Computed values

When an N atom (bonded to 2 C and Si) of intact adsorbed SiH(NMe2)3 on clean AlN(101̄0) surface (coverage 1.08 per nm²) is calculated with r²SCAN ΔSCF on r²SCAN+rVV10 geometries (remark: not checked against measurements; at best metastable, as a reacted form is lower), the N 1s core-level shift relative to N bonded to 2 C and Si in gas-phase SiH(NMe2)3 is 1.41 eV, the initial-state N 1s CLS (ref.: N bonded to 2 C and Si in gas-phase TDMAS, SiH(NMe2)3) is 2.39 eV and the final-state (screening) part of the N 1s shift (relative to N bonded to 2 C and Si in gaseous SiH(NMe2)3) is -0.98 eV. When gaseous TiHCl⁻ (quartet, anion of: chlorohydridotitanium) is calculated with ωB97X-D3(BJ) (remark: a ground state's spin is unsure), the Ti–H distance is 1.884 angstrom, the Ti–Cl distance is 2.398 angstrom and the Cl–Ti–H interatomic angle is 147 degrees. When a vacancy of C next to a vacancy of Si in 4H-SiC in P63mc (4H polytype, charge 0, spin 1, on the hexagonal site of Si and the quasi-cubic site of C, about Cs symmetry, nucleus: Si with 4 C at 1.83 to 1.91 Å, 1.83 Å from the atom with the most spin, mean of 2 alike, the 3rd highest in isotropic coupling's size of 3 such) is calculated with HSE06 (remark: the ground state is unsure; the isotropic part lacks core polarization), the smallest-magnitude principal value of the ²⁹Si hyperfine tensor is 8.20 MHz, the ²⁹Si A-tensor principal component of second-largest magnitude is 9.49 MHz and the ²⁹Si A-tensor eigenvalue of greatest magnitude is 10.2 MHz. When an O atom (bonded to 3 In and 1 Ga at 1.85 to 2.54 Å) in In-Ga-Zn oxide (amorphous, 4:1:1 metal atomic ratio) (defect-free, quenched sample 1) is calculated with HSE06 on r²SCAN geometries (remark: such values missed their lab check; a learned potential made the glass), the NQCC C_Q for ¹⁷O is -2.30 MHz. When the reaction iPrOH → OiPr* + H* (by O-H scission; iPrOH = isopropanol) on clean Cu(111) (0.88 nm² cell, gas at 10 Pa) is calculated with transition-state theory on rev-vdW-DF2//r²SCAN+rVV10 (remark: this method missed its lab check on sticking probabilities), the Arrhenius activation energy referenced to the adsorbed state at 250 °C is 0.93 eV, the decadic logarithm of the rate coefficient in s⁻¹ for reaction out of the adsorbed state at 250 °C is 3.9, the log10 of the reverse rate constant in s⁻¹ at 250 °C is 3.9 and the decadic logarithm of the reaction probability per incident molecule at 250 °C is -8.2. When pseudomorphic Pd on Mg(0001) (1 monolayer) is calculated with r²SCAN+rVV10, the work function is 4.42 eV, the minimum first-layer–substrate Mg distance is 2.58 angstrom, the surface-layer spin moment per atom, magnitude, from Hirshfeld analysis is 0.00 μ_B and the d-band center of the topmost atomic layer (E_F = 0) is -1.96 eV. We ran DD-PBE0 on HSE06 geometries on the (Al_Sn–Vac_O) defect complex in tetragonal rutile tin dioxide (charge +2, spin 1/2, about Cs symmetry, nucleus: Sn with 6 O at 2.02 to 2.24 Å, 2.24 Å from the atom with the most spin) and found that its atomic spin population (Voronoi partitioning) is -0.006 electrons. When the reaction YCl₂(NCO)(g) + e⁻ → YCl₂(g) + NCO⁺(g) + 2e⁻ is calculated with ωB97M-V//ωB97X-D3(BJ) (remark: not checked against measurements), the minimum energy thermochemically required for the reaction at 0 K is 17.00 eV. We ran ωB97M-V/SMD//B3LYP-D4 on the third intermediate in the aqueous cleavage of the Si-N bond of Si(NH2)3-NHSi(OH)3 (a cluster model of silicon nitride) by OH⁻ (3 further explicit waters, etchant at 1 mol/L, associative path; at this point: adduct) and found that its bond order (Wiberg) of the Si–N linkage to the departing fragment is 0.47, its IAO net charge q(Si) of the central atom is 1.73 e, its IAO partial charge of the leaving nitrogen atom is -0.95 e and its WBI(Si–O, new bond) is 0.71. When AlMe3 adsorbed on amorphous SiO2 with 4.1 F per nm² (coverage 0.69 per nm², reacted: split into AlC2H6 (on F and O) and CH3 (on Si), 1 Al-C bond opened) is calculated with ωB97M-V//r²SCAN+rVV10 (remark: not checked against measurements; one small patch, and a learned potential made the glass; counts from the monomer, though the vapour can be largely dimers; the surface is metastable, as it has a lower form; other products may be lower), the adsorption energy of the reacted state relative to the gas-phase molecule (negative if exothermic) is -2.21 eV. When wurtzite GaN doped with 8.33% Er on the cation sites (stress-free, one quasi-random Ga44Er4N48 cell) is calculated with r²SCAN+rVV10, the effective coordination number of Ga is 4.0, the average bond distance of Ga to its bonded neighbors is 1.951 angstrom, the effective coordination number of Er is 4.0, the average bond distance of Er to its bonded neighbors is 2.182 angstrom, the effective coordination number of N is 3.9 and the average bond distance of N to its bonded neighbors is 1.960 angstrom. When one Ar atom in amorphous Al3O3N (at one cell's lowest site, centred 1.54 Å from the nearest atom of the undisturbed glass, closest contact Ar to O 2.74 Å) is calculated with r²SCAN+rVV10 (remark: not checked against measurements; a learned potential made the glass; bonds of the glass change), the solution energy E_sol (gas-phase reference, negative = bound) is 1.54 eV and the ZPE correction to E_sol is 0.04 eV.